Calculated properties

With DFT-HSE06, we obtain for AlBNP (space group #25) (under biaxial strain of -3% in the (010) plane, other dimensions fixed) a N(E) within ~0.2 eV of E$_{F}$ of 0.129 states/eV per atom, an E(ε) − E(0) of 24.74 meV/atom and a half-trace of the in-plane stress tensor (compression negative) of -12.38 GPa.